| Formula | Symmetry | System | Method | Computed smallest direct gap [eV] | expt. |
|---|---|---|---|---|---|
| BaCl4 | P-1 | - | DFT-PBEsol | 2.560 | - |
| GaAlN2 | R-3m | at 16 GPa | DD-RSH-CAM | 5.499 | - |
| ZnSc2GeO6 | R3 | +5.4% shear strain between [11-20] and [1-100] | DFT (LDA) | 3.374 | - |
| BaTiO3 | Amm2 | - | DFT-HSE06 | 4.191 | BaTiO3 (P4mm): smallest direct gap = 3.05 eV (298 K, optical absorption) |